Computed values

| Compound | Case | Method | Remark | Result |
|---|---|---|---|---|
| pristine W(110) | ordered monolayer of the thiol C12H10S (R-SH → RS* + ½ H2, R = biphenyl-4-yl) | optB88-vdW on rev-vdW-DF2 geometries | not checked against measurements; a small difference, which magnifies errors | reaction energy per added molecule (on going from 3.54 to 4.04 per nm², negative if favourable) -2.4 eV; reaction energy per added molecule (on going from 4.04 to 4.72 per nm², negative if favourable) -3.6 eV |
| amorphous Al2O3 with 7.2 OH per 100 Å² of surface | inhibitor layer of benzoic acid (bound by PhCOOH + OH* → C7H5O2* + H2O), 1.11 nm² supercell | ωB97M-V//r2SCAN+rVV10 | r2SCAN+rVV10 missed its lab check on layers' densities and losses; one patch of a glass that a learned potential made; the slab has a lower form | reaction energy per added molecule (from 0 to 0.9 per nm²) -0.97 eV; reaction energy per added molecule (from 0.9 to 1.8 per nm²) -0.98 eV; reaction energy per added molecule (from 1.8 to 2.7 per nm²) -0.64 eV; reaction energy per added molecule (from 2.7 to 3.6 per nm²) -0.47 eV; reaction energy per added molecule (from 3.6 to 4.5 per nm²) -0.85 eV; reaction energy per added molecule (from 4.5 to 5.4 per nm²) 0.80 eV |
| pristine Cu(100) | ordered monolayer of the amine C4H11N (R-NH2 → RNH2*, R = butyl) | rev-vdW-DF2 | not checked against measurements; a small difference, which magnifies errors; at one density or more, not every molecule is bonded to the surface | reaction energy per added molecule (on going from 3.94 to 4.51 per nm², negative if favourable) -0.7 eV; reaction energy per added molecule (on going from 4.51 to 5.26 per nm², negative if favourable) -0.2 eV |
| HfO2(001) (monoclinic, clean surface) | ordered monolayer of the phosphonic acid C2H7O3P (R-PO(OH)2 → RPO3H* + H*, R = ethyl, H* on a surface anion) | BEEF-vdW on rev-vdW-DF2 geometries | not checked against measurements; a small difference, which magnifies errors; at one density or more, protons moved, so the layer isn't quite the equation's product; at one density or more, includes a rearrangement of the surface | reaction energy per added molecule (on going from 2.53 to 3.79 per nm², negative if favourable) -2.1 eV |
| amorphous SiO2 with 4.1 OH per 100 Å² of surface | inhibitor layer of phenol (bound by phenol + OH* → C6H5O* + H2O), 1.45 nm² supercell | HSE06-D3(BJ)//r2SCAN+rVV10 | r2SCAN+rVV10 missed its lab check on layers' densities and losses; one patch of a glass that a learned potential made; the slab has a lower form; this layer may not form | reaction energy per added molecule (from 0 to 0.7 per nm²) -0.39 eV; reaction energy per added molecule (from 0.7 to 1.4 per nm²) -0.15 eV; reaction energy per added molecule (from 1.4 to 2.1 per nm²) -0.07 eV; reaction energy per added molecule (from 2.1 to 2.8 per nm²) -0.33 eV; reaction energy per added molecule (from 2.8 to 3.4 per nm²) -0.34 eV; reaction energy per added molecule (from 3.4 to 4.1 per nm²) 0.24 eV |
| bare Mo(110) surface | inhibitor layer of trimethoxy(propyl)silane (bound by Si(nPr)(OMe)3 → SiC5H13O2* + CH2O* + ½ H2), 1.54 nm² supercell | rev-vdW-DF2//r2SCAN+rVV10 | r2SCAN+rVV10 missed its lab check on layers' densities and losses; its electronic state is in doubt; the first product reacted further | reaction energy per added molecule (from 2 to 2.6 per nm²) 1.06 eV |
| Ru(0001)-(2×2)-O (0.25 ML, hcp sites) | inhibitor layer of aniline (bound by aniline → C6H6N* + ½ H2), 1.76 nm² supercell | r2SCAN+rVV10 | this method missed its lab check on layers' densities and losses | reaction energy per added molecule (from 0 to 0.6 per nm²) -1.16 eV; reaction energy per added molecule (from 0.6 to 1.1 per nm²) -1.21 eV; reaction energy per added molecule (from 1.1 to 1.7 per nm²) -1.18 eV; reaction energy per added molecule (from 1.7 to 2.3 per nm²) -1.11 eV; reaction energy per added molecule (from 2.3 to 2.8 per nm²) -1.22 eV; reaction energy per added molecule (from 2.8 to 3.4 per nm²) -1.19 eV |
| bare TiN(100) | inhibitor layer of (diethylamino)trimethylsilane (bound by SiMe3(NEt2) → SiC7H18N* + ½ H2), 1.78 nm² cell | rev-vdW-DF2//r2SCAN+rVV10 | r2SCAN+rVV10 missed its lab check on layers' densities and losses; this layer may not form | reaction energy per added molecule (from 0 to 0.6 per nm²) -0.40 eV; reaction energy per added molecule (from 0.6 to 1.1 per nm²) -0.33 eV; reaction energy per added molecule (from 1.1 to 1.7 per nm²) -0.52 eV; reaction energy per added molecule (from 1.7 to 2.2 per nm²) 0.15 eV |